Computed values

crystal & symmetry & system & measured & method & remark & result \\
\hline
Ta2Si & I4/mcm & - & - & DFT (PBE) & - & minimum optical phonon frequency ω$_{min}$ at the Γ point (imaginary modes negative) 104.4 cm⁻¹ \\
SiO$_2$ & P6$_2$22 & - & SiO2 (phase not stated): formation enthalpy = -217.7 kcal/mol (298 K, crystalline) & r2SCAN meta-GGA & - & E$_f$ -2.92 eV per atom \\
NiCo$_2$Si$_6$ & I4/mmm & ε$_{biax}$ = -2% in the (001) plane & - & GFN1-xTB (tight binding) & - & atomic volume 13.9 A^3/atom \\
Al$_8$As$_7$Sb & Pm & biaxially strained by +2% in the (001) plane, cell otherwise fixed & - & DFT (PBEsol) & doubtful & ε(0) 12.3 \\